Simulation summary

r2SCAN+SOC run on Na₂UZrN₄ [No. 10] finished: r²SCAN bandgap including SOC = 0.84 eV
r2SCAN+SOC run on Sr₃SeS₂ [No. 164] finished: r²SCAN bandgap including SOC = 2.61 eV
r2SCAN+SOC run on NaGeSbO₅ [No. 15] finished: r²SCAN bandgap including SOC = 3.03 eV
r2SCAN+SOC run on BaPH [No. 160] finished: r²SCAN bandgap including SOC = 1.05 eV
r2SCAN+SOC run on KLaCdCl₆ [No. 163] finished: r²SCAN bandgap including SOC = 4.94 eV
r2SCAN+SOC run on ilmenite-type LiNbO3 [R-3] finished: r²SCAN bandgap including SOC = 4.42 eV [observed: LiNbO3 (R3c): band gap 4.0 eV (approximate value)]
r2SCAN+SOC run on SrAl₂Ge₂O₈ [No. 147] finished: r²SCAN bandgap including SOC = 4.56 eV
r2SCAN+SOC run on K₂LiAgSe₂ [No. 72] finished: r²SCAN bandgap including SOC = 1.85 eV
r2SCAN+SOC run on Mg₃(BO₃)₂ (magnesium orthoborate) [No. 167] finished: r²SCAN bandgap including SOC = 4.95 eV
r2SCAN+SOC run on Ca₂NF (calcium nitride fluoride) [No. 160] finished: r²SCAN bandgap including SOC = 2.24 eV
r2SCAN+SOC run on Ba₂SnTe₂F₂ [No. 115] finished: r²SCAN bandgap including SOC = 1.02 eV
r2SCAN+SOC run on Cs₃Na₂CeBr₉ [No. 164] finished: r²SCAN bandgap including SOC = 0.15 eV